First-principles data

optB86b-vdW gives TiPS3 [R-3] (remark: doubtful) a spin polarization around the Fermi energy of 29.59 % and a max. atomic spin moment ms of 0.324 μB.
DFT (PBEsol) predicts that Pt on the Co site (next to 2 Co, 4 Fe and 6 Ni) in tetragonal Ni₃Co₃Fe₂ [P4̄m2] (1 in 12) (remark: doubtful: the average over energy may be far from the value at the Fermi level itself, and can even change the other way) has a spin polarization around the Fermi energy of -42.63 %.
DFT (PBE) gives the (001) face of ferrite (Fe) (8.5 Å film) a spin polarization around the Fermi energy of -38.24 % and a max. atomic spin moment ms of 2.953 μB.
r2SCAN meta-GGA predicts that the (111) face of L12 Pt₃Mn (4.5 Å film) has a spin polarization around the Fermi energy of -6.78 % and a max. atomic spin moment ms of 4.273 μB.
r2SCAN meta-GGA predicts that Al on the Si site in tetragonal Co₂ThSi₂ [I4/mmm] (1 in 10) (remark: doubtful: the average over energy may be far from the value at the Fermi level itself, and can even change the other way) has a spin polarization around the Fermi energy of 24.08 %.
DFT (PBEsol) gives the (101̄0) face of rhombohedral FeNi [R3̄m] (4.3 Å film) a spin polarization around the Fermi energy of -69.80 % and a max. atomic spin moment ms of 2.824 μB.
DFT (PBE) gives the (110) face of orthorhombic Co₃Mn [Pmmm] (8.1 Å film) a spin polarization around the Fermi energy of -29.83 % and a max. atomic spin moment ms of 3.626 μB.
DFT (PBEsol) gives the (110) face of tetragonal PdFe₂Ru [P4/mmm] (6.3 Å film) (remark: not the ground state) a spin polarization around the Fermi energy of -7.45 % and a max. atomic spin moment ms of 3.055 μB.